Computed values

diamond cubic Si (Fd-3m), B on Si's site next to interstitial C, charge 0, C2v symmetry, local vibrational mode: the highest of 4, mainly a stretch of C-B by DFT (r2SCAN) -> KE(defect B)/KE(mode) 0.50, KE(defect C)/KE(mode) 0.50, angular deviation from ⟨100⟩ of the motion of the boron atom in the defect 1 °
ferroelectric orthorhombic HfO2, H_{i} defect, charge -1, C1 symmetry, local vibrational mode: the highest of 3 by DFT (r2SCAN) -> KE(defect H)/KE(mode) 0.98
4H-SiC (#186), C_{i}–P_{Si} complex, 4H polytype, charge 0, Cs symmetry, local vibrational mode: the 3rd highest of 4, mostly of atoms other than the defect's C and P, in a phonon gap by DFT (r2SCAN) -> kinetic energy fraction of the mode localized on a Si neighbor at 2.22 Å from the defect C 0.05